Computed values

Crystal, System, Theory, Remark, ⟨Z*_aa⟩ of Ti [e], Mean Born charge of titanium in the b direction [e], Mean Ti Born charge Z* parallel to the c axis [e], ⟨Z*_aa⟩ of P [e], Mean Born charge of phosphorus in the b direction [e], Mean P Born charge Z* parallel to the c axis [e]
anatase TiO2 with 4 P for Ti and 1 Ti vacancy in 12 formula units, "lowest arrangement found, stress-free, space group P1, the ideal anatase cell's axes a ≤ b", PBEsol on r²SCAN+rVV10 geometries, not checked against measurements; the anatase cell is partly reconstructed, 5.60, 5.46, 5.24, 4.66, 4.53, 4.19